HSE06 on r2SCAN geometries gives a Zn atom (bonded to 4 O at 1.90 to 2.02 Å) in a-InGaZnO₄ (defect-free, quenched sample 6) (remark: such values missed their lab check; a learned potential made the glass) a zinc-67 quadrupolar coupling C_Q of 25.5 MHz.